Simulation summary

Q: What does PBEsol on HSE06 geometries give for an O vacancy with added H (charge +3; 4.2 Å into the amorphous InGa3Zn2O8 from the interface; nearest its centre are H at 0.0 Å, O at 1.0 Å and Ga at 2.4 Å) in a stack of amorphous HfO2 on amorphous InGa3Zn2O8 (remark: atoms' shifts narrowly missed their lab check; one small model of the interface; includes a wider rearrangement of the stack; atoms move off their sites; the passivant doesn't stay bonded at the defect)?
A: The initial-state ΔBE(O 1s) due to the defect (single atom, higher ΔBE of 2 site types 3.1 Å from defect center) is 0.40 eV, the defect-induced initial-state O 1s CLS of a single atom at 3.2 Å from the centre of the defect is 0.47 eV, the defect-induced initial-state Ga 2p CLS of a single atom at 3.3 Å from the centre of the defect is 0.62 eV and the defect-induced initial-state O 1s CLS of a single atom at 3.3 Å from the centre of the defect is 0.44 eV.

Task: estimate the PBEsol on HSE06 geometries result for an O vacancy (charge +2; 5.9 Å into the orthorhombic Hf0.5Zr0.5O2 from the interface; nearest its centre are O at 2.2 Å, Zr at 2.3 Å and Hf at 2.3 Å) in a stack of Hf0.5Zr0.5O2 (orthorhombic, (100) orientation) on SiO2 (amorphous) (remark: atoms' shifts narrowly missed their lab check; one small model of the interface; the alloy is an ordered stand-in).
Answer: defect-induced initial-state O 1s binding-energy shift for one atom 2.8 Å from the defect center (3rd highest value among 3 site types at that distance) 0.19 eV, initial-state O 1s CLS due to the defect, average of 2 atoms at r = 2.8 Å from the defect center, the 2nd highest of 3 sets at that distance 0.32 eV, defect-induced O 1s core-level binding energy shift (initial-state approximation, single atom at 2.8 Å from the defect centre, highest-valued of 3 groups there) 0.42 eV, defect-induced O 1s BE shift without final-state effects (mean of 2 atoms 3.0 Å from the defect center) 0.24 eV, defect-induced initial-state O 1s CLS of a single atom at 3.1 Å from the centre of the defect 0.28 eV and defect-induced initial-state Hf 4f CLS of a single atom at 3.3 Å from the centre of the defect 0.19 eV